First-principles data

Within mBEEF, LaYCuZn (space group F-43m) is found to have a volume of 23.7 Å³ per atom.

Within r²SCAN, InNi₂La (space group R-3m) is found to have a volume of 20.1 Å³ per atom.

Within PET-MAD-S 1.6 (machine-learned potential), Rb2IBrF2 (space group Cmcm) is found to have a volume of 28.4 Å³ per atom.

Within PET-OMAD-S (machine-learned potential), Ga₃In₃As₂P₄ (space group Pmm2) is found to have a volume of 23.5 Å³ per atom.

Within PBEsol, InCsI₂ (space group R-3m) is found to have a volume of 47.2 Å³ per atom.

SnRhSr (space group P4/nmm) (+3% uniaxial deformation along [110]) was studied in PBEsol, where its volume equals 25.3 Å³ per atom.

ordered Hg₀.₈Mg₀.₂S₀.₈Se₀.₂ (space group R3m) was studied in HISS, where its volume equals 25.5 Å³ per atom.

Within LDA, In₂CuLiTe₄ (space group I-42m) is found to have a volume of 30.2 Å³ per atom.

AgCu2AsS4 (space group Pmn21) was studied in PBEsol, where its volume equals 18.9 Å³ per atom.

HgCuAgGeTe₄ (space group I-4) was studied in vdW-DF3-opt1, where its volume equals 30.2 Å³ per atom.

MgKRbGeO₄ (space group I-4) was studied in PBEsol, where its volume equals 16.1 Å³ per atom.

Al₃In₃NP₅ (space group P3m1) (under 1.5 GPa pressure) was studied in LDA, where its volume equals 20.4 Å³ per atom.